DFT results

| Formula | Symmetry | Case | Functional | Remark | Result |
|---|---|---|---|---|---|
| CaMo2O8Pb | I-4 | neutral interstitial H atom, 24-atom supercell | r²SCAN+rVV10 | - | net spin moment of the cell 1 μB; largest spin moment on one atom 0.413 μB |
| GaInO4Zn | R3m | Hg at the Ga position, 1 out of 4 | r²SCAN+rVV10 | doubtful | net spin moment of the cell 0.997 μB |
| AlO8ScTa2 | Imm2 | N at the O position (site 1 of 4), 1 out of 24 | DFT-PBE | - | net spin moment of the cell 1 μB; largest spin moment on one atom 0.443 μB |
| Hf2O8TiZr | Pm | In at the Hf position (site 1 of 2), 1 out of 4 | revPBE | - | net spin moment of the cell 1 μB; largest spin moment on one atom 0.350 μB |